First-principles data

Ca2C2I (P-1, No. 2) was studied in DFT (r2SCAN), where its formation energy equals -0.71 eV/atom.

Within DFT (r2SCAN), the yttrium palladium germanide Y3Pd4Ge4 (Immm, No. 71) is found to have a formation energy of -0.96 eV/atom.

Within DFT (r2SCAN), Ba4Mg3H14 (P-62m) is found to have a formation energy of -0.47 eV/atom.

the scandium cobalt iridium silicide ScCoIrSi2 (I-4m2, No. 119) was studied in DFT (r2SCAN), where its formation energy equals -0.89 eV/atom.

the titanium vanadium telluride Ti4VTe8 (R-3m, No. 166) was studied in r2SCAN+rVV10, where its formation energy equals -0.76 eV/atom.

Within DFT (r2SCAN), B2 PrMg is found to have a formation energy of -0.13 eV/atom. As measured, it has a formation enthalpy of -34.3 kJ/mol.

SrSiN2 (C2/c, No. 15) was studied in DFT (r2SCAN), where its formation energy equals -1.35 eV/atom.

Within DFT (r2SCAN), the zirconium nickel silicide ZrNi5Si2 (Immm, No. 71) is found to have a formation energy of -0.55 eV/atom.